Computed values

PbZrO3 (Pbam), Ba_Pb defect, 4h site, 8 O neighbours, average bond length 2.73 Å, reservoirs at the elemental standard states
functional: r²SCAN with HSE06 band edges
remark: not checked against measurements
formation energy with the Fermi level at midgap: -4.30 eV
q minimizing the formation energy E_f(q) at EF = Eg/2 above the VBM: 0.00 e

rutile MgF2 (P4_2/mnm), B_i defect, each chemical potential set to the energy per atom of the pure element
functional: hybrid DFT (HSE06)
remark: a lower state may be missing; not checked against measurements
formation energy with the Fermi level at midgap: 2.96 eV
q minimizing the formation energy E_f(q) at EF = Eg/2 above the VBM: 3 e
formation energy at the VBM for charge state +3: -11.24 eV
formation energy at the VBM for charge state +1: 0.08 eV
formation energy at the VBM for charge state 0: 7.60 eV
formation energy at the VBM for charge state -1: 15.43 eV

ZrO2 (Pca2_1), Si_Zr defect, each chemical potential set to the energy per atom of the pure element
functional: hybrid DFT (HSE06)
remark: a hybrid suits this metal reservoir poorly; not checked against measurements
formation energy with the Fermi level at midgap: 4.53 eV
q minimizing the formation energy E_f(q) at EF = Eg/2 above the VBM: 0.00 e
formation energy at the VBM for charge state 0: 4.53 eV
formation energy at the VBM for charge state -2: 14.32 eV

rhombohedral YOF, Ta_Y defect, each chemical potential set to the energy per atom of the pure element
functional: rev-vdW-DF2 with HSE06 band edges
remark: not checked against measurements
formation energy with the Fermi level at midgap: 3.28 eV
q minimizing the formation energy E_f(q) at EF = Eg/2 above the VBM: 2 e

zinc-blende Ge0.5Si0.5 (F-43m), Sn_Ge defect, each chemical potential set to the energy per atom of the pure element
functional: hybrid DFT (HSE06)
remark: not checked against measurements
formation energy with the Fermi level at midgap: 0.55 eV
q minimizing the formation energy E_f(q) at EF = Eg/2 above the VBM: 0.00 e
formation energy at the VBM for charge state 0: 0.55 eV

α-Sb2Te3, Hf_Sb defect, each chemical potential set to the energy per atom of the pure element
functional: rev-vdW-DF2 with HSE06 band edges
remark: an unsure finite-size correction; not checked against measurements
formation energy with the Fermi level at midgap: -1.52 eV
q minimizing the formation energy E_f(q) at EF = Eg/2 above the VBM: 1 e

ferroelectric LiTaO3 (R3c), interstitial B, with the pure elements as reservoirs
functional: hybrid DFT (HSE06)
remark: a lower state may be missing; not checked against measurements
formation energy with the Fermi level at midgap: -2.85 eV
q minimizing the formation energy E_f(q) at EF = Eg/2 above the VBM: 3 e
formation energy at the VBM for charge state +3: -11.08 eV
formation energy at the VBM for charge state +1: -1.51 eV
formation energy at the VBM for charge state -1: 8.66 eV

4H-SiC, K_Si defect, Wyckoff site 2a, coordination number 4 with C ligands, mean distance 1.88 Å, each chemical potential equal to the energy per atom of the pure element
functional: r²SCAN with HSE06 band edges
remark: not converged with the cell's size; not checked against measurements
formation energy with the Fermi level at midgap: 9.41 eV
q minimizing the formation energy E_f(q) at EF = Eg/2 above the VBM: 0.00 e